Computed values

compound & symmetry & system & method & remark & result \\
\hline
sapphire (Al2O3) & - & Ru_i center, charge -1, spin 1/2, about C1 symmetry, nucleus: Al with 6 O at 1.80 to 1.99 Å, 4.55 Å from the atom with the most spin & DD-PBE0 on HSE06 geometries & this charge is never the stable one & aluminum-27 nuclear quadrupole coupling eQV_zz/h -5.02 MHz; net spin within the atom's Voronoi cell 0.007 electrons \\
wurtzite AlN & P63mc & Mo on Al's site, charge 0, spin 1/2, about Cs symmetry, nucleus: Al with 4 N at 1.87 to 1.89 Å, 3.19 Å from the atom with the most spin, mean of 2 alike & hybrid DFT (HSE06) & the ground state is unsure & aluminum-27 nuclear quadrupole coupling eQV_zz/h -1.88 MHz; EFG asymmetry parameter η 0.44; net spin within the atom's Voronoi cell 0.004 electrons; p contribution to the site's PAW-sphere spin magnetisation 0.001 electrons \\
h-BN & P6_3/mmc & C_B-Al_B pair, at the measured lattice, charge 0, spin 1/2, about C1 symmetry, nucleus: Al with 4 N at 1.75 to 2.09 Å, part of the defect, 2.72 Å from the atom with the most spin & DD-PBE0 on HSE06 geometries & - & aluminum-27 nuclear quadrupole coupling eQV_zz/h 17.7 MHz; net spin within the atom's Voronoi cell 0.023 electrons \\